Calculations on rhombohedral MoB<sub>2</sub>(10-14) deposited on rhombohedral RbHoS<sub>2</sub>(10-14) with r2SCAN+rVV10 (remark: this method failed a lab check: work of separation) yield an interface separation energy of 1.04 J/m2.
Calculations on fcc Ag(111) deposited on cubic Cu<sub>3</sub>VS<sub>4</sub>(110) with r2SCAN+rVV10 (remark: this method failed a lab check: work of separation) yield an interface separation energy of 1.02 J/m2.
With r2SCAN+rVV10, we obtain for P-1 CaGe2O5(10-1) on R-3m GeSb2Te4(0001) an interface separation energy of 0.420 J/m2, a shortest nearest-neighbor distance across the interface of 2.76 Å and an interface dipole of -0.395 eV.
With r2SCAN+rVV10, we obtain for monoclinic BiSe<sub>2</sub>(10-1) deposited on tetragonal BaAl<sub>2</sub>Te<sub>4</sub>(100) an interface separation energy of 0.323 J/m2, a shortest nearest-neighbor distance across the interface of 3.19 Å and an interface dipole of 0.240 eV.
With r2SCAN+rVV10, we obtain for trigonal Pr<sub>2</sub>O<sub>2</sub>S(01-11) deposited on orthorhombic RuP<sub>2</sub>(010) an interface separation energy of 0.817 J/m2, a shortest nearest-neighbor distance across the interface of 1.61 Å and an interface dipole of -1.43 eV.
With r2SCAN+rVV10, we obtain for Pm-3n V3Ge(111) on I4/mmm Bi2O2Te(112) (remark: this method failed a lab check: work of separation) an interface separation energy of 3.11 J/m2.
With r2SCAN+rVV10, we obtain for bcc Na(110) deposited on C15 ScNi<sub>2</sub>(111), fit 2 an interface separation energy of 1.45 J/m2, a shortest nearest-neighbor distance across the interface of 2.66 Å and a contact potential difference Φ(Na) − Φ(ScNi<sub>2</sub>) of -1.85 eV.
Calculations on orthorhombic Na<sub>2</sub>PtO<sub>2</sub>(011) deposited on hexagonal ZnO(10-10) with r2SCAN+rVV10 yield an interface separation energy of 1.57 J/m2, a shortest nearest-neighbor distance across the interface of 2.12 Å and an interface dipole of -3.11 eV.
With r2SCAN+rVV10, we obtain for fcc Ag(111) deposited on monoclinic ZnAs<sub>2</sub>(100) (remark: this method failed a lab check: work of separation) an interface separation energy of 1.07 J/m2.
With r2SCAN+rVV10, we obtain for D03 Fe<sub>3</sub>Al(111) deposited on rhombohedral Al<sub>2</sub>O<sub>3</sub>(0001) (remark: this method failed a lab check: work of separation) an interface separation energy of 1.77 J/m2.
With r2SCAN+rVV10, we obtain for a film of K(110) on Ta-terminated tungsten carbide-type TaN(0001) a work of interfacial separation per unit area of 1.33 J/m2, an adhesion work (no more than twice the surface energy of the metal) of 0.265 J/m2, a Young–Dupré contact angle of 0 ° and an interfacial spacing d of 3.22 Å.
With r2SCAN+rVV10, we obtain for fcc Au(110) deposited on trigonal CaZn<sub>2</sub>As<sub>2</sub>(0001) (remark: this method failed a lab check: work of separation) an interface separation energy of 1.50 J/m2.